one Co atom incorporated in the a-SiC:H network with 42% H, charge state -1, E_F at midgap, averaged over the lowest-energy site of each cell by HSE06 on r2SCAN geometries (remark: not checked against measurements; the glass is a bond-switching model; the glass settled further in some cells) → solution energy (against a free Co atom) -1.16 eV
interstitial La in amorphous SiOCN containing 11% H, charge state +3, E_F at midgap, averaged over the lowest-energy site of each cell by PBEsol on r2SCAN geometries (remark: not checked against measurements; the glass is a bond-switching model) → solution energy (against bulk La) 0.79 eV, solution energy (against a free La atom) -3.95 eV
single interstitial Cu atom in a-HfSiO4, charge state -1, E_F at midgap, averaged over the lowest-energy site of each cell by r2SCAN+rVV10 on r2SCAN geometries (remark: not checked against measurements; a learned potential made the glass) → solution energy (against bulk Cu) 3.04 eV, solution energy (against a free Cu atom) -1.10 eV
single Au atom inserted into the a-Si:H network at 10 at.% H, charge state 0, averaged over the lowest-energy site in each cell by PBEsol on r2SCAN geometries (remark: not checked against measurements; a learned potential made the glass; charge or spin leaves the guest in some cells; the glass settled further in some cells) → solution energy (against bulk Au) -0.14 eV, solution energy (against a free Au atom) -3.87 eV
hexagonal niobium diboride (P6/mmm), Co(Nb) by PBEsol on r2SCAN geometries (remark: not checked against measurements) → solution energy (against bulk Co and bulk Nb) 1.95 eV
interstitial Bi atom in organosilicate glass (SiCOH) with 25% CH2 bridges, charge state +1, E_F at midgap, averaged over the lowest-energy site of each cell by r2SCAN+rVV10 on r2SCAN geometries (remark: not checked against measurements; the glass is a bond-switching model) → solution energy (against bulk Bi) 2.86 eV, solution energy (against a free Bi atom) 0.32 eV
trigonal ditungsten carbide (P-31m), Ru(C), most favorable crystallographically distinct site by optB86b-vdW on r2SCAN geometries (remark: not checked against measurements) → solution energy (against bulk Ru and diamond) 4.52 eV
interstitial Pb in organosilicate glass (SiCOH) with a CH3/Si ratio of 2/3, charge state 0, averaged over the lowest-energy site in each cell by HSE06 on r2SCAN geometries (remark: not checked against measurements; the glass is a bond-switching model) → solution energy (against a free Pb atom) -0.26 eV
orthorhombic titanium disilicide (Fddd), Ga(i) by RPBE on r2SCAN geometries (remark: not checked against measurements; it pushes an atom of Si off its site) → solution energy (against bulk Ga) 2.76 eV
an extra Rh atom in hydrogenated amorphous silicon nitride (SiN:H) with 20% H, charge +1, Fermi level at mid-gap, mean over cells' lowest sites by r²SCAN (remark: not checked against measurements; the glass is a bond-switching model; the glass settled further in some cells) → solution energy (against bulk Rh) 1.88 eV, solution energy (against a free Rh atom) -3.53 eV
one excess Cd atom in hydrogenated a-SiCN at 39 at.% H, charge state 0, averaged over the lowest-energy site in each cell by DD-PBE0 on r2SCAN geometries (remark: not checked against measurements; the glass is a bond-switching model) → solution energy (against a free Cd atom) 0.10 eV
WC (P-6m2), H trapped at a vacancy of W, H next to 1 C, including the vacancy's formation, H taken from H2 gas, removed W referred to the pure element by RPBE on rescaled r2SCAN geometries (remark: not checked against measurements) → solution energy (without zero-point energy) 5.92 eV, solution energy (with zero-point energy from r2SCAN) 6.04 eV